Simulation summary

[r2SCAN] alpha-calcium tetrahydroborate(111) surface (space group Fddd), outermost layer half a layer of H, subsurface H: surface formation energy = 0.17 J/m²
[r²SCAN with HSE06 band edges] Zn4CdSe4S (space group Imm2), point defect Va_Zn, 4d position, fractional coordinates 0, 0.2, 0.02 (remark: further charges may be stable): unpaired-spin count for q = +2 = 0.00, unpaired-spin count for q = -1 = 1, unpaired-spin count for q = -2 = 0.00
[r²SCAN with HSE06 band edges] potassium tetrahydrogallate (space group Pnma), point defect Zn_Ga, in equilibrium with the competing phases the host would decompose into (remark: further charges may be stable): energy of defect formation with the Fermi level at the gap centre = 1.22 eV
[HSE06] Bi2Sr2O2Se3 (space group C2/m), point defect Va_Se, 4i site at (0.37, 0, 0.29) (remark: further charges may be stable): (+2/0) charge transition level above the VBM = 0.92 eV, (+2/0) charge transition level below the CBM = 0.77 eV
[HSE06] Sr3GaN3 (space group P63/m), (10-11) surface, ending in Sr over N, from the bulk band edges: ionization potential = 2.69 eV
[HSE06] lanthanum copper hafnium nitride (LaCuHf2N4) (space group Cmcm), point defect Zr_La (remark: further charges may be stable): (+1/0) charge transition level above the VBM = 1.01 eV, (+1/0) charge transition level below the CBM = 0.00 eV
[r²SCAN with HSE06 band edges] Sc2Se3O10 (space group P21/c), point defect Va_Se, defect on 4e at 0.29, 0.1, 0.05, at the chemical potentials of the phases the host would decompose to: energy of defect formation with the Fermi level at the gap centre = 3.42 eV
[HSE06] YAgTeS (space group R-3m), (0001) surface, ending in S over Y, from the bulk band edges: CBM depth below vacuum = 3.67 eV
[r2SCAN] SrGa3.6Al0.4O7 (space group C2/c), random solid solution: alloy mixing energy E_mix = 1.1 meV/atom, interaction parameter of mixing Ω_mix = 0.036 eV per shared site, ρ = 4.52 g/cm3, relative volume deviation from Vegard's law = 0.0 %
[HSE06] molybdic anhydride(10-1) surface (space group Pc), outermost layer half a layer of O, subsurface 2 O and Mo2O, from the bulk band edges: ionization potential = 9.93 eV; vs measured: MoO3 (Pnma): ionisation energy 9.5 eV
[r2SCAN] hexagonal close-packed zinc metal(10-11) surface, outermost layer Zn, subsurface Zn: surface formation energy = 0.94 J/m²; vs measured: Zn (hcp, P63/mmc): mean surface energy 0.8 J/m²
[r²SCAN+U] cobalt manganese oxide (Co2Mn3O8) (space group Pmn21), (100) surface plane, outermost layer O, subsurface O (out of MnO), Mn (out of MnO) and Co2MnO4: m_loc of the uppermost Mn sites = 3.09 μ_B, m_loc of the uppermost Co sites = 2.74 μ_B